DFT results

1. GeSnO₄ (P2₁/c), -0.8% (001) biaxial strain: HSE06@PBE theoretical band gap 2.56 eV
2. Si₅C₃ (P4̄3m): r2SCAN theoretical band gap 0.00 eV
3. HfZrSiO₆ (P3m1): PBEsol+U theoretical band gap 2.34 eV
4. w-boron nitride: B3LYP theoretical band gap 7.29 eV [observed: BN (hexagonal (h-BN), P63/mmc): band gap 5.8 eV (reflection)]
5. In₃AlAs₄ (Cm), -1.5% (001) biaxial strain: PBEsol theoretical band gap 0.15 eV
6. Y₂CdZrO₆ (P2₁/c), under uniaxial strain of +1.5% in the [100] direction: PBE theoretical band gap 1.96 eV
7. BaAl₂ZrO₆ (P4/mmm): PBEsol theoretical band gap 1.72 eV
8. Hf2GeSiO8 (I-4m2): PBE theoretical band gap 4.69 eV
9. GeSi5 (P3m1), +2% biaxial strain in the (0001) plane, other dimensions held: HSE06@PBE theoretical band gap 0.93 eV
10. MgGePAs (R3m): PBE+SOC theoretical band gap 0.00 eV
11. Al₃P₂As (Pmn2₁): GW (G₀W₀@PBE) theoretical band gap 1.97 eV
12. Lu₂TaNbO₈ (P2): r2SCAN theoretical band gap 4.05 eV
13. TlGaTeSe (P4/mbm): HSE06@PBE theoretical band gap 0.80 eV
14. SnGeSi14 (P-42m), +4.5% uniaxial strain along [001]: HSE06@PBE theoretical band gap 0.70 eV
15. KCaZrNbO₆ (F4̄3m): HSE06 theoretical band gap 3.82 eV
16. GaAl₂SbAs₂ (I4̄m2), at 4 gigapascals: HSE06@PBE theoretical band gap 1.74 eV